PdCu$_{2}$Sn$_{4}$ in R$\bar{3}$m, rhombohedral; HSE06; calculated band gap 0.00 eV
La$_{6}$Sb$_{3}$Se$_{2}$S in C2/m, monoclinic; HSE03; calculated band gap 0.00 eV
CuGaC$_{4}$N$_{4}$ in P$\bar{4}$3m, cubic; PBEsol; calculated band gap 3.22 eV
Sr$_{2}$Ta$_{2}$O$_{7}$ in Cmcm, orthorhombic; PBEsol; calculated band gap 2.94 eV [experimental value: band gap = 4.5 eV]
ZnScS$_{2}$ in R$\bar{3}$m, rhombohedral; HISS; calculated band gap 0.00 eV
CN$_{2}$OS$_{2}$ in P2$_{1}$2$_{1}$2$_{1}$, orthorhombic, at p = 1 GPa; DD-r2SCANH; calculated band gap 4.47 eV
PbZnSn2Se4 in Pmmm, on the lattice of PbCdSn2Se4; HSE06; calculated band gap 0.00 eV
RbK2ReO4 in I-4, +0.8% (001) biaxial strain; HSE06; calculated band gap 3.43 eV
ordered Si$_{0.5}$Sn$_{0.5}$ in Pmma, orthorhombic, (001)-plane biaxial strain: +3.6%, cell clamped out of plane; SCAN0; calculated band gap 0.25 eV
Sn$_{2}$Se in P6$_{3}$/mmc, hexagonal; HISS; calculated band gap 0.00 eV
SrHfO$_{3}$ in R3c, rhombohedral, in the unit cell of CaHfO$_{3}$; DD-RSH-CAM; calculated band gap 7.20 eV [experimental value: unstrained SrHfO3 (cubic perovskite, Pm-3m): band gap = 6.1 eV]
Nb$_{6}$WZn in I4/mmm, tetragonal; HSE06; calculated band gap 0.00 eV